{"compound": "K₂CrS₂", "space_group": "Ibam", "method": "r2SCAN+rVV10", "volume [Å³ per atom]": 26.1}
{"compound": "Mn₃NiC", "space_group": "P-4m2", "method": "DFT-PBE", "volume [Å³ per atom]": 11.2}
{"compound": "cesium scandium molybdate", "space_group": "P-3m1", "method": "DFT-r2SCAN", "volume [Å³ per atom]": 19.9}
{"compound": "LiCrPb6S2", "space_group": "P3m1", "method": "DFT-PBEsol", "net moment [μB per atom]": 0.00}